First-principles data

| Formula | Symmetry | Theory | Remark | Result | observed |
|---|---|---|---|---|---|
| tetragonal barium gold germanide BaAu$_{4}$Ge$_{3}$ | P4/mmm | DFT-r2SCAN | - | theoretical density 11 g/cm^3 | - |
| tetragonal Ce-Au-Al compound CeAuAl$_{3}$ | I4mm | DFT-r2SCAN | - | theoretical density 6.82 g/cm^3 | - |
| cubic strontium palladium fluoride SrPd$_{4}$F$_{12}$ | Im$\bar{3}$ | DFT-r2SCAN | - | theoretical density 4.68 g/cm^3 | - |
| trigonal barium copper platinum oxide Ba$_{2}$CuPtO$_{6}$ | P$\bar{3}$m1 | DFT-r2SCAN | - | theoretical density 7.27 g/cm^3 | - |
| monoclinic magnesium tantalum fluoride MgTaF$_{6}$ | C2/m | DFT-r2SCAN | - | theoretical density 4.57 g/cm^3 | - |
| monoclinic lanthanum silver iron oxide La$_{3}$AgFe$_{4}$O$_{12}$ | Pm | r²SCAN+U | - | theoretical density 6.67 g/cm^3 | - |
| trigonal tungsten molybdenum telluride W$_{2}$MoTe$_{6}$ | P3m1 | r²SCAN+rVV10 | - | theoretical density 8.54 g/cm^3 | - |
| hexagonal barium indium rhodium oxide Ba$_{3}$InRh$_{2}$O$_{9}$ | P6$_{3}$/mmc | DFT-r2SCAN | elastically unstable | theoretical density 6.88 g/cm^3 | - |
| triclinic calcium silver fluoride CaAgF$_{5}$ | P$\bar{1}$ | DFT-r2SCAN | - | theoretical density 3.56 g/cm^3 | - |
| orthorhombic strontium palladium sulfide SrPdS$_{2}$ | Cmcm | DFT-r2SCAN | elastically unstable | theoretical density 4.56 g/cm^3 | - |
| orthorhombic Fe-Ni compound Fe$_{4}$Ni$_{5}$ | Immm | DFT-r2SCAN | - | theoretical density 8.49 g/cm^3 | - |
| Cu3FeCmTi3O12 | R-3 | r²SCAN+U | - | theoretical density 6.69 g/cm^3; M$_{tot}$ 9 μB per formula unit; ΔH$_{f}$ (incl. SOC) -2.406 eV atom⁻¹ | - |
| Fe2NiZn | P4mm | DFT-r2SCAN | - | theoretical density 8.25 g/cm^3 | - |
| orthorhombic barium lanthanum tin sulfide Ba$_{2}$LaSnS$_{5}$ | Cmc2$_{1}$ | r²SCAN+rVV10 | - | theoretical density 4.55 g/cm^3 | - |
| tetragonal Sr-Pd-Pt-Bi compound Sr$_{2}$Pd$_{4}$PtBi$_{3}$ | P$\bar{4}$m2 | DFT-r2SCAN | - | theoretical density 9.92 g/cm^3 | - |
| CaNiF4 | C2/c | r²SCAN+U | - | theoretical density 3.48 g/cm^3 | - |
| monoclinic rubidium chromium iodide RbCrI$_{3}$ | C2/c | r²SCAN+U+rVV10 | - | theoretical density 4.51 g/cm^3 | - |
| tetragonal Co-Rh-Ga compound CoRh$_{3}$Ga$_{2}$ | P4/mmm | DFT-r2SCAN | - | theoretical density 10.6 g/cm^3 | - |
| monoclinic Co-Pt compound Co$_{5}$Pt | Cm | DFT-r2SCAN | - | theoretical density 11.7 g/cm^3 | - |
| Mg3RhAu | Cmcm | DFT-r2SCAN | elastically unstable | theoretical density 7.31 g/cm^3 | - |
| RbFe(SeO4)2 | P321 | r²SCAN+U | - | theoretical density 3.68 g/cm^3 | - |
| rhombohedral strontium tungsten oxide Sr$_{3}$W$_{2}$O$_{9}$ | R$\bar{3}$c | DFT-r2SCAN | elastically unstable | theoretical density 6.89 g/cm^3 | - |
| tetragonal La-Ni-Ga-Sn compound La$_{2}$Ni$_{4}$GaSn$_{3}$ | P$\bar{4}$m2 | DFT-r2SCAN | - | theoretical density 7.93 g/cm^3 | - |
| YbS2 | P-1 | DFT-r2SCAN | - | theoretical density 6.19 g/cm^3 | - |
| K2AgCuF6 | Fm-3m | DFT-r2SCAN | - | theoretical density 4.12 g/cm^3 | - |
| cubic Np-In compound NpIn$_{3}$ | Pm$\bar{3}$m | DFT-r2SCAN | - | theoretical density 9.68 g/cm^3 | - |
| monoclinic Ag-Au-Zn compound AgAu$_{2}$Zn$_{6}$ | C2/m | DFT-r2SCAN | elastically unstable | theoretical density 10.9 g/cm^3 | - |
| orthorhombic Yb-Ga compound Yb$_{3}$Ga$_{8}$ | Immm | DFT-r2SCAN | - | theoretical density 8.05 g/cm^3 | - |
| orthorhombic iron gold oxide Fe$_{2}$AuO | Ima2 | DFT-r2SCAN | - | theoretical density 10.1 g/cm^3 | - |
| BaCoGe3 | I4mm | DFT-r2SCAN | - | theoretical density 6.82 g/cm^3 | - |
| tetragonal radium cobalt oxide Ra$_{3}$CoO$_{5}$ | I4/mcm | r²SCAN+U | - | theoretical density 8.10 g/cm^3; ΔH$_{f}$ (incl. SOC) -2.275 eV atom⁻¹ | - |
| orthorhombic tantalum oxide Ta$_{2}$O$_{5}$ | Pmma | DFT-r2SCAN | - | theoretical density 8.43 g/cm^3 | Ta2O5 (phase not stated): density 8.2 g/cm³ (printed as specific gravity) |